DFT results

We ran ωB97M-V//ωB97X-D3(BJ) on the HfF2 + NH3 dissociation channel of the isolated HfF2(NH3) molecule (remark: not checked against measurements; the spin-orbit correction may lower a closed shell slightly too much) and found that its bond cleavage energy at 0 K is 0.85 eV.
When the gas-phase dissociation GeCl(NH2)2 → GeCl(NH2) + NH2 is calculated with ωB97M-V//ωB97X-D3(BJ) (remark: not checked against measurements), the bond cleavage energy at 0 K is 1.38 eV.
We ran B2GP-PLYP-D3(BJ)//ωB97X-D3(BJ) on gas-phase SiFI3 fragmenting into SiFI2 and atomic iodine (remark: not checked against measurements) and found that its bond cleavage energy at 0 K is 2.97 eV.
We ran B2GP-PLYP-D3(BJ)//ωB97X-D3(BJ) on the gas-phase dissociation Pt(CO)2(NCMe) → Pt(CO)(NCMe) + CO (NCMe: acetonitrile) (remark: not checked against measurements) and found that its bond cleavage energy at 0 K is 0.69 eV.
When the gas-phase dissociation CH2C≡CH → CH2C + CH (parent molecule: propargyl radical) is calculated with PBE0-D3(BJ)//ωB97X-D3(BJ) (remark: not checked against measurements), the bond cleavage energy at 0 K is 7.13 eV.
When gas-phase CFI3 fragmenting into CI3 and atomic fluorine is calculated with ωB97M-V//ωB97X-D3(BJ) (remark: not checked against measurements), the bond cleavage energy at 0 K is 4.28 eV.
When the IrCl3 + NH2 dissociation channel of the isolated IrCl3(NH2) molecule is calculated with ωB97M-V//ωB97X-D3(BJ) (remark: not checked against measurements), the bond cleavage energy at 0 K is 2.53 eV.
When gas-phase MoOClI fragmenting into MoOCl and atomic iodine is calculated with ωB97M-V//ωB97X-D3(BJ) (remark: not checked against measurements), the bond cleavage energy at 0 K is 2.99 eV.